tetragonal Fe-Co-Pd-Ni compound Fe₅CoPd₂Ni₂ (P4/mmm, #123), (001) biaxial strain, ε = -2% by DFT (PBEsol) -> cell volume per atom 12 A^3/atom
IrPt5 (C2/m), at 16 GPa by DFT (PBEsol) -> cell volume per atom 14 A^3/atom
tetragonal ordered Ba₀.₅Sr₀.₅LiSF (P4mm, #99) by hybrid DFT (HSE06) -> cell volume per atom 19 A^3/atom
rhombohedral titanium vanadium nitride (TiVN₂) (R3̄m, #166), (0001) biaxial strain, ε = -2.25% by DFT (r2SCAN) -> cell volume per atom 9 A^3/atom
Mg4Ni3In (P4/mmm) by PET-OMat-S (machine-learned potential) -> cell volume per atom 16 A^3/atom
orthorhombic copper telluride (Cu₂Te) (Cmcm, #63) by rVV10 -> cell volume per atom 20 A^3/atom
monoclinic AlAsS₂ (P2/c, #13), under 6 GPa by WC -> cell volume per atom 18 A^3/atom
Nb2V3Pt (Cmmm) by DFT (PBEsol) -> cell volume per atom 15 A^3/atom
trigonal Hg₃SSe₅Zn₃ (P3m1, #156) by hybrid DFT (HSE06) -> cell volume per atom 26 A^3/atom
trigonal CHfNbSn (P3̄m1, #164) by PET-OMAD-S (machine-learned potential) -> cell volume per atom 16 A^3/atom
orthorhombic Mo-Ru-Al compound MoRu₄Al₃ (Cmmm, #65), Cmmm chemical order, 42% hetero-pairs by PET-MAD-S 1.6 (machine-learned potential) -> cell volume per atom 14 A^3/atom
Pb3GeSe4 (Pm), P1 order by r2SCAN+rVV10 -> cell volume per atom 30 A^3/atom